Formula & Space group & Case & Theory & Remark & Result \\
\hline
trigonal Zr$_{3}$NiIn$_{2}$ & P-3m1 & - & PBEsol & - & formation energy -0.18 eV/atom \\
tetragonal CuAl$_{3}$P$_{2}$Se$_{2}$ & P-4m2 & under biaxial strain of +1% in the (001) plane & TASK & - & calculated smallest direct gap 1.510 eV \\
tetragonal CaAuZn$_{2}$Si & I4mm & -1.2% uniaxial deformation along [100] & HISS & without LO-TO splitting & highest zone-center phonon 342 cm-1 \\
1T-ZrS2 & P-3m1 & - & rev-vdW-DF2 & doubtful: two programs disagree under rev-vdW-DF2 & volume 22.4 Å³/atom \\
CaPS3 & R-3 & - & LDA & - & hole mass (harmonic mean over directions) 1.188 m_e; shear modulus (Hill average) 16.80 GPa; Young's modulus (Hill average) 42.75 GPa; elastic constant C11 85.34 GPa; elastic constant C12 32.86 GPa; elastic constant C13 13.39 GPa \\
Cd2ZnS2Te & I-4m2 & - & AK13 & - & calculated band gap 1.99 eV \\
Na2Bi2O2SSe & P4mm & +0.75% uniaxial strain along [001] & r2SCAN+D4 & - & lowest optical phonon at the zone centre (negative if imaginary) -34.41 cm⁻¹; mean electronic relative permittivity 7.174; long-wavelength refractive index (mean over directions) 2.678 \\
trigonal LuGeTe$_{3}$ & P-31m & - & SevenNet-0+D3(BJ) (machine-learned potential) & - & bulk modulus 30 GPa \\